Task: estimate the SOGGA11 result for WSi3O8 in C222 (remark: doubtful: the cell and its end members may not have kept one structure).
Answer: mixing energy relative to WO2 and SiO2 in the I41/amd structure 249.6 meV/atom

Task: estimate the RPA@r²SCAN result for WSiO4 in I-4m2 (remark: doubtful: it includes the strain energy of another functional's geometry).
Answer: mixing energy relative to WO2 and SiO2 in the I41/amd structure 289.2 meV/atom